Within r2SCAN, Sc₂S₃ (C2/m) is found to have a formation energy of -2.19 eV/atom. Measurements on Sc2S3 (Fddd) find a formation enthalpy of -1171.5 kJ/mol (298 K).
β-TiAl₂O₅ was studied in r2SCAN, where its highest phonon frequency equals 957 cm-1, its highest longitudinal phonon frequency at gamma equals 957 cm-1, its mean phonon frequency equals 457 cm-1, its Debye temperature of the mean phonon frequency equals 877 K, its widest phonon gap equals 0 cm-1 and its zero point energy equals 85.0 meV/atom.